B3LYP-D4/C-PCM with 12 explicit outer waters gives aqueous [Mg(C2O4)(OH)(H2O)3]⁻ (octahedral, singlet, ligand bound by 2 carboxyl O; ligand, in any protonation state: oxalate) a mean bond length from Mg to the ligand's carboxyl O of 2.097 Å, a mean bond length from Mg to hydroxide of 2.023 Å, a mean bond length from Mg to water of 2.137 Å, a number of hydrogen bonds donated to the outer waters of 6 and a number of hydrogen bonds accepted from the outer waters of 8.